First-principles data

hexagonal ordered W0.5Mo0.5O3 (space group P-6, #174) was studied in r2SCAN+rVV10, where its total magnetic moment per atom equals 0.00 Bohr magnetons per atom.
Within r2SCAN+U, monoclinic LiMn2FeO6 (space group C2/m, #12) is found to have a formation enthalpy of -1.86 eV atom⁻¹.
rhombohedral NdAgO2 (space group R-3m, #166) was studied in derived from a search for surface states (r2SCAN) (remark: 4f levels left out), where its surface-to-bulk band gap ratio (semilocal DFT) equals 91 %.
monoclinic La4Ir11 (space group C2/m, #12) was studied in r²SCAN, where its D_calc equals 15.74 g/cm³, its formation energy ΔEcp relative to the most competing phases equals 77 meV per atom, its atomization energy per atom equals 6.82 eV atom⁻¹ and its electronic density of states at the Fermi level N(EF) equals 0.78 per eV per atom.
tetragonal CuHg2GaS4 (space group I-42m, #121) was studied in r²SCAN, where its compression modulus equals 69 GPa.
Within HSE06, MnTiO4 (space group Cmmm) is found to have a calculated energy band gap of 1.74 eV.
monoclinic CsGaPo2 (space group C2/c, #15) was studied in HSE06, where its calculated minimum direct band gap equals 1.28 eV and its calculated Eg (with SOC) equals 0.62 eV.
orthorhombic CsCuZrTe3 (space group Cmcm, #63) was studied in r²SCAN, where its formation enthalpy equals -0.98 eV atom⁻¹.